Computed values

| Compound | Symmetry | System | Theory | Remark | Result | measured |
|---|---|---|---|---|---|---|
| InAlGe | P6<sub>3</sub>/mmc | - | PET-OMat-S (machine-learned potential) | doubtful: it relaxed to a cell whose proportions differ from the given one's by over 8% | bulk modulus 37 GPa | - |
| rhombohedral LaAlO<sub>3</sub> | R-3c | +0.8% biaxial strain parallel to (0001) | PBE | - | energy relative to the unstrained cell 1.643 meV/atom; mean in-plane stress, positive in tension 3.221 GPa | - |
| ordered PbS<sub>0.75</sub>Se<sub>0.25</sub> | I4/mmm | - | SevenNet-0 (machine-learned potential) | - | volume 27.8 Å³/atom | - |
| ScGa<sub>2</sub>Y<sub>3</sub>N<sub>6</sub> | Cm | lattice parameters set to ScGa<sub>2</sub>In<sub>3</sub>N<sub>6</sub> values | HSE06 | - | calculated band gap 3.28 eV | - |
| antifluorite Li<sub>2</sub>Se | - | - | PBE | - | calculated smallest direct gap 3.507 eV | - |
| HfAg<sub>5</sub>Sn<sub>2</sub> | Pmm2 | -1% biaxial strain parallel to (100) | r²SCAN | - | density of states within about 0.2 eV of the Fermi level 0.393 states/eV per atom; energy relative to the unstrained cell 1.930 meV/atom; mean in-plane stress, positive in tension -1.464 GPa | - |
| ordered W<sub>0.25</sub>Mo<sub>0.75</sub>Te<sub>2</sub> | Imm2 | -1.5% biaxial strain parallel to (010) | rev-vdW-DF2 | - | lattice constant a 3.482 Å; lattice constant b 28.36 Å; lattice constant c 6.032 Å; density 8.323 g/cm³; mean distance to the nearest neighbour 2.723 Å; shortest distance from Te to its first shell of neighbours 2.722 Å | - |
| Ba<sub>2</sub>TiNbO<sub>6</sub> | P4/mmm | - | PBEsol | - | density 6.512 g/cm³; mean distance to the nearest neighbour 2.166 Å; lattice constant a 4.027 Å; mean distance from the Ti site to its 6 nearest neighbours 2.011 Å | - |
| NiAs | F-43m | - | PBEsol | - | density 6.263 g/cm³; mean distance to the nearest neighbour 2.258 Å; lattice constant a 5.214 Å; shortest distance from Ni to another atom 2.258 Å | NiAs (niccolite, P63/mmc): density 7.776 g/cm³ (298 K, X-ray diffraction) |
| Ca<sub>3</sub>CdF<sub>8</sub> | Cmmm | -1% uniaxial deformation along [001] | PBE | - | volume 13.9 Å³/atom | - |
| Mn<sub>6</sub>FeNi<sub>7</sub> | P4/mmm | -1.5% biaxial strain parallel to (001) | MEAM (force field) | doubtful: it relaxed to a cell whose proportions differ from the given one's by over 8% | volume 11.6 Å³/atom | - |
| WTeMo2O12 | Cm | -1.5% biaxial strain in the (001) plane, other dimensions held | PET-MAD-S 1.6 (machine-learned potential) | - | energy relative to the unstrained cell 8.469 meV/atom; mean in-plane stress, positive in tension -6.811 GPa | - |